rev-vdW-DF2 predicts that the inner-site Cl_S defect in an isolated TiS3 monolayer (remark: depends on the cell's size; a carrier spreads over the cell; not checked against measurements) has a neutral formation energy with elemental references Cl2 gas and α-sulfur of -0.56 eV.

PBEsol on HSE06 geometries gives Al on Ti's site next to F on O's site in tetragonal SrTiO3 (I4/mcm) (charge +1, spin 1/2, on the O site with 4 Sr and 2 Ti at a mean 2.49 Å, about C1 symmetry, nucleus: O with 1 Al at 1.87 Å, 1 Ti at 2.18 Å and 3 Sr at 2.72 to 2.82 Å, with the most spin, mean of 2 alike) (remark: some of the distortion may be the host's own) a ¹⁷O A_iso of -22.1 MHz, a uniaxial hyperfine constant b of the oxygen-17 nucleus (A∥ = a + 2b) of -53.6 MHz, a ¹⁷O NQCC of -5.38 MHz and a spin density integrated over the atom's Voronoi cell of 0.356 electrons.

r2SCAN on HSE06 geometries predicts that the H–Ag complex (H_{i}–Ag_{Zn}) in ZnO (charge +1, spin 1/2, about Cs symmetry, nucleus: O with 3 Zn at 2.01 Å and 1 Ag at 2.17 Å, 2.17 Å from the atom with the most spin) (remark: sensitive to the k-mesh) has a ¹⁷O NQCC of -4.00 MHz and a spin density integrated over the atom's Voronoi cell of 0.214 electrons.

PBEsol on rescaled r2SCAN geometries gives a free-standing (101) slab, 2.96 nm thick, of Pt2Si (I4/mmm) (27-atomic-layer slab, Pt-terminated on both sides, unrelaxed spacing of 0.82 Å to the subsurface Si layer) (remark: not checked against measurements) an E − E_bulk per atom at 0 K of 0.098 eV/atom and an excess energy per unit nominal surface area at 0 K of 1.52 J/m².

PBEsol at r2SCAN's lattice predicts that P on Si's site next to Ti on Si's site in 4H-SiC (P63mc) (4H polytype, charge +1, C1 symmetry, atom: the defect's P, with 4 C as neighbours) has a highest local vibrational mode (LVM) frequency with only this atom allowed to move of 524 cm-1.

transition-state theory on r2SCAN+rVV10 gives the reaction NH3(g) + CH3* → NH2* + CH4(g) (exchange with a surface group; the molecule's H atom bonds to the surface group's C atom, and the rest of the molecule stays on the surface) at a surface In atom on otherwise clean InN(10-10) (a neighbouring N bears H, 1.61 nm² cell) (remark: not checked against measurements; the barrier may be largely the molecule's release from another site) a lg(r/s⁻¹) per free surface site, gas → TS, 1 Torr, 400 °C of 2.3, a lg(r/s⁻¹) per free surface site, gas → TS, 1 Torr, 550 °C of 2.3, a lg(r/s⁻¹) per free surface site, gas → TS, 1 Torr, 700 °C of 2.3, a log10 of the rate constant in s⁻¹ from the adsorbed state at 400 °C of 2.6, a log10 of the rate constant in s⁻¹ from the adsorbed state at 550 °C of 4.5 and a log10 of the rate constant in s⁻¹ from the adsorbed state at 700 °C of 5.8.

PBEsol ΔSCF on r2SCAN+rVV10 geometries gives a C atom (in C9H17N2Zr; bonded to H, 2 C and Zr; one of 5 alike) of the adsorbed product of the step O-H* + ZrCp(NMe2)3 → O-Zr(C5H5)(NMe2)2* + HNMe2 on surface-hydroxylated m-HfO2(001) (7.6 OH_br/nm²) (adsorbate coverage of 0.95 per nm²) (remark: its lab check passed, but had no case like this; the product may have lower forms) an E_B(C 1s) (adsorbate-free surface E_vac = 0, calibrated to one experimental line) of 289.82 eV.

r2SCAN meta-GGA predicts that an Al vacancy near the interface of Al2O3 on Al0.25Ga0.75N(0001) (4.1 Å into the Al0.25Ga0.75N from interface 2, the N face, (000-1), of Al0.25Ga0.75N against Al2O3, at a site bonded to 4 N) (remark: one site in one model; a metastable level in HSE06; the defect moves or rebonds away from this site; the same calculation in HSE06 missed its lab check) has a thermodynamic charge transition level ε(+3/+2) referenced to the Al0.25Ga0.75N valence band maximum of 0.50 eV.

optB88-vdW//rev-vdW-DF2 gives N2H4 adsorbed on the Mo(321) surface precovered with 2.7 × 10^14 CH2CHCH2/cm² (surface cell area 1.11 nm²) (remark: the same calculation in rev-vdW-DF2 missed its lab check on clean surfaces; the layer rearranges into a higher form than its reference, and a lower one may exist) a chemisorption or physisorption energy (negative if bound) of -1.31 eV and an adsorption energy difference from the bare surface (positive if weaker) of 0.54 eV.

rev-vdW-DF2 gives In in place of one Si atom 3.3 Å below the Ni/Si-terminated NiSi(010) surface (axes b < a < c) (remark: this method missed its lab check on pure metals) an E_form(In_Si) with respect to InH3(g) − 3/2 H2(g) and solid Si of -0.84 eV and a segregation energy ΔE_seg referenced to a like site 5.0 Å beneath the surface (negative values favour this site) of -0.14 eV.

DFT-LDA gives SrZrO3 (perovskite, 8 f.u.) with In-for-Zr substitution (×1) and interstitial H (×1) (0 K clamped monodomain response, lowest-energy atomic arrangement found, zero-stress geometry in P1, axes a_pc ≤ b_pc ≤ c_pc) (remark: not checked against measurements) a c-axis relative permittivity between −1 and +1 MV/cm of 34.9, a ΔP_c at 1 MV/cm (E ∥ c, stiffer sense) of 2.98 μC/cm2, a volumetric energy density stored at a c-axis bias of 1 MV/cm of the stiffer polarity of 1.49 J/cm³, a P_ind (1 MV/cm, c axis, softer polarity) of 3.03 μC/cm2 and an electrostatic energy density stored under a field of 1 MV/cm applied in the softer sense of the c axis of 1.51 J/cm³.

HSE06 hybrid DFT gives the Y–P complex (YGe–PGe) in alpha-quartz GeO2 (charge +1, spin 1/2, about C1 symmetry, nucleus: Ge with 4 O at 1.74 Å, 3.68 Å from the atom with the most spin) (remark: a lower, rearranged state exists; the isotropic part lacks core polarization) an a_iso(⁷³Ge) of 0.62 MHz and a b(⁷³Ge) (hyperfine tensor with A∥ = a + 2b) of -0.05 MHz.

binary-encounter-Bethe (BEB) theory on G0W0 levels//ωB97X-D3(BJ) gives gaseous Pt(OH) (name: hydroxoplatinum) (remark: not checked against measurements) a maximum total electron-impact ionization cross section of 9.82 Å² and an electron energy at the ionization cross section maximum of 75 eV.

PBE0-D3(BJ) on r2SCAN+rVV10 geometries predicts that the reaction Si-H + H2S → Si-SH + H2 of one molecule with one Si-H bond in hydrogenated amorphous silicon carbide (SiC:H) with 42% H (modelled as Si40C44H60) (at one 1.5 Å bond picked for a low transition state, with the attacked Si bonded to 1 H and 3 C, and the leaving H to 1 Si) (remark: the glass is a bond-switching model) has a calculated HOMO–LUMO gap at Γ of the initial molecule-free cell of 4.32 eV, a calculated Γ-point band gap of the supercell in the pre-reaction complex of 4.34 eV, a calculated electronic gap of the cell at k = 0 in the transition state (TS) of 4.22 eV and a calculated supercell band gap at Γ in the product state of 4.34 eV.

r2SCAN+rVV10 gives α-Al2O3(1-102) (initially bare) after replacement of 4.1 O/nm² with 2 Br per O (1.22 nm² surface cell) (remark: a rebuilt layer, which a real surface needn't reach; from a provisional projection) a pre-modification mean ICOHP of the back bonds to O that survive, at surface Al that becomes bonded to 1 added Br of -4.73 eV and a mean ICOHP of the intact Al–O back bonds after modification, for surface Al bonded to 1 added Br of -4.84 eV.

DD-RSH-CAM gives the Ar interstitial (Ar_{i}) in corundum-type Ga2O3 (remark: the carriers may be the host's own; a lower state may be missing; the host's gap may be too wide; this method missed its lab check) an E(2+/0) - E_VBM of 3.62 eV and an E_CBM - E(2+/0) of 2.27 eV.

PBEsol on HSE06 geometries gives F on O's site next to Hf on Zr's site in monoclinic ZrO2 (P21/c) (charge 0, spin 1/2, on the O site with 3 Zr at a mean 2.09 Å, about C1 symmetry, nucleus: Zr with 7 O at 2.09 to 2.28 Å, 3.37 Å from the atom with the most spin) (remark: hardly checked against measurements for such a metal; much of the isotropic part may be the PAW potential's error; the isotropic part is numerically unsure by about 3 MHz; the orbital term is left out, and may be large; the isotropic part lacks core polarization) an a_iso(⁹¹Zr) of 14.8 MHz.

r2SCAN+rVV10 on rev-vdW-DF2 geometries predicts that an ordered monolayer of C6H6O (R-OH → RO* + H*, R = phenyl, H* on a surface anion) on clean anatase TiO2(101) surface (packing density 2.58 molecules/nm², 1 per supercell) (remark: not checked against measurements) has a per-molecule reaction energy ΔE_r (from the uncoated surface and gaseous reactant, ΔE_r < 0 favorable) of -1.40 eV.

rev-vdW-DF2 gives SiCl4 adsorbed on Si-terminated tetragonal MoSi2(112) precovered with 6.5 Br per nm² (1.24 nm² cell) (remark: the surface itself rearranges; the layer has a lower arrangement that the search missed) a maximum Cl–Si bond distance in the adsorbate of 2.04 Å.

RPBE predicts that diffusion of the pair of substitutional Cl and a vacancy on Ru sites in bulk RuAl (remark: the same calculation in r2SCAN missed its lab check) has an activation energy for migration of 2.15 eV.

HSE06 ΔSCF predicts that an O atom (bonded to 1 Si at 1.56 Å and 1 Hf at 2.01 Å with an angle of 126°; 5.9 Å from the defect's centre; 0.1 Å into the amorphous HfO2 from the SiO2/HfO2 interface nearest the channel's upper face) at an O vacancy (charge 0; 0.9 Å into the amorphous SiO2 from the SiO2/HfO2 interface nearest the channel's upper face) in a stack of (001) silicon with HfO2 over an interlayer of SiO2 (remark: atoms' shifts narrowly missed their lab check; one small model of the interface; includes a wider rearrangement of the stack; its carriers may lie in a trap of the stack's own; atoms move off their sites; a lower structure may be missing; includes this model's interface dipole) has an O 1s core-level shift relative to the mean binding energy inside the defect-free amorphous SiO2 on the channel's upper face of -1.54 eV.

harmonic transition-state theory on rev-vdW-DF2 gives the reaction AlH(CH3)2* → AlH(CH3)* + CH3* on Al/Ni-terminated NiAl(110) precovered with 3.0 (EtCp) per nm² (surface cell area 1.64 nm²) (remark: this method missed its lab check on clean surfaces' barriers; the saddle has no imaginary mode on a rigid slab; any barrier to entering the layer is left out) a log10 of the reactive sticking probability at 300 °C, assuming no blocking by the layer of -0.5.

r2SCAN meta-GGA predicts that an O atom (bonded to 4 In; 2.62 Å from the defect) at interstitial H (charge +1; as a hydroxyl; nearest metals In at 2.6 Å, In at 2.6 Å, In at 2.6 Å, In at 2.7 Å and In at 2.8 Å) in a-In2O3 (remark: such values missed their lab check; a learned potential made the glass) has an electric quadrupole coupling constant C_Q of the O-17 nucleus of -2.99 MHz and an electric-field-gradient (EFG) asymmetry η of 0.41.

r2SCAN with semicore states predicts that an O atom (bonded to 3 Ga at 1.83 to 2.00 Å) in amorphous oxide of In and Ga in the atomic ratio 1:5 (pristine, quenched model 3) (remark: such values missed their lab check; a learned potential made the glass) has an electric quadrupole coupling constant C_Q of the O-17 nucleus of 4.26 MHz.